Simulation summary

Task: estimate the GFN1-xTB (tight binding) result for a nanosheet of Pt3TeSSe4 (uniaxial strain of +0.8% parallel to the shortest primitive vector).
Answer: strain energy per atom 0.336 meV/atom and 2D uniaxial stress σ (positive in tension) 0.339 N/m

Q: What does MACE-MPA-0 (machine-learned potential) give for Nb2TiVSi4 in Pmm2 (+1.2% uniaxial strain along [100]) (remark: doubtful: it relaxed to a cell whose proportions differ from the given one's by over 8%)?
A: The strain energy per atom is 0.400 meV/atom and the uniaxial tensile stress (negative in compression) is 0.755 GPa.

Task: estimate the MACE-MPA-0 (machine-learned potential) result for Li2BiNbO6 in R3, No. 146 ((0001) in-plane biaxial strain of -0.5%).
Answer: strain energy per atom 0.344 meV/atom and mean in-plane normal stress in the tension-positive convention -0.957 GPa

Task: estimate the PET-OMAD-S (machine-learned potential) result for β-quartz SiO2 ((11-20) in-plane biaxial strain of -3%).
Answer: strain energy per atom 15.10 meV/atom and mean in-plane normal stress in the tension-positive convention -5.750 GPa

Task: estimate the GGA-PBE result for CsPbCl2Br in P4/mmm (+2.4% biaxial strain in the (100) plane, other dimensions held).
Answer: strain energy per atom 6.923 meV/atom and mean in-plane normal stress in the tension-positive convention 1.099 GPa

Q: What does GFN1-xTB (tight binding) give for GaB4N3P2 in R3m (+2% biaxial strain in the (0001) plane)?
A: The strain energy per atom is 9.413 meV/atom and the mean in-plane normal stress in the tension-positive convention is 7.567 GPa.

Task: estimate the PET-OMat-S (machine-learned potential) result for PtCuSn2 in P-3m1, No. 164 ((0001) in-plane biaxial strain of +1%).
Answer: strain energy per atom 1.753 meV/atom and mean in-plane normal stress in the tension-positive convention 1.411 GPa

Task: estimate the GGA-PBE result for SiC in P6_3mc, No. 186 ((0001) in-plane biaxial strain of -0.8%).
Answer: strain energy per atom 2.522 meV/atom and mean in-plane normal stress in the tension-positive convention -4.799 GPa